Simulation summary

[HSE] α-alumina, H_i defect, charge 0, spin 1/2, about S6 symmetry, nucleus: O with 4 Al at 1.86 to 1.98 Å and 1 H at 2.03 Å, 2.03 Å from the atom with the most spin, mean of 6 alike (remark: this charge is never the stable one): smallest-magnitude principal value of the ¹⁷O hyperfine tensor = -30.1 MHz, oxygen-17 hyperfine interaction tensor eigenvalue with the middle absolute value = -30.2 MHz, ¹⁷O principal hyperfine coupling constant (largest in magnitude) = -58.5 MHz, core correction A1c to the ¹⁷O Fermi-contact hyperfine coupling = 6.96 MHz
[HSE] α-quartz silica, C_O–Cu_i complex, charge 0, spin 1/2, about C1 symmetry, nucleus: O with 2 Si at 1.61 to 1.63 Å, 2.79 Å from the atom with the most spin: smallest-magnitude principal value of the ¹⁷O hyperfine tensor = -0.37 MHz, oxygen-17 hyperfine interaction tensor eigenvalue with the middle absolute value = -0.39 MHz, ¹⁷O principal hyperfine coupling constant (largest in magnitude) = -10.1 MHz, core correction A1c to the ¹⁷O Fermi-contact hyperfine coupling = 2.39 MHz
[HSE] monoclinic HfO2 in P21/c, La on Hf's site, charge +2, spin 3/2, about C1 symmetry, nucleus: O with 1 O at 2.09 Å and 4 Hf at 2.20 to 2.45 Å, 7.0 Å from the atom with the most spin (remark: a lower, rearranged state exists): smallest-magnitude principal value of the ¹⁷O hyperfine tensor = -0.18 MHz, oxygen-17 hyperfine interaction tensor eigenvalue with the middle absolute value = -0.49 MHz, ¹⁷O principal hyperfine coupling constant (largest in magnitude) = -74.3 MHz, core correction A1c to the ¹⁷O Fermi-contact hyperfine coupling = 21.1 MHz